Task: estimate the r2SCAN meta-GGA result for BaSrF₄ (space group I4₁/amd, No. 141).
Answer: occupied Ba p-band center -8.04 eV